Cu substituting for Mg in MgCd3S4 (space group R3m) (1 in 4) was studied in DFT-PBE (remark: doubtful: it includes the strain energy of another functional's geometry), where its substitution energy equals 3.47 eV.

A freestanding sheet of Mo3Se2STe3 was studied in WC (remark: doubtful), where its CBM depth below vacuum equals 3.99 eV.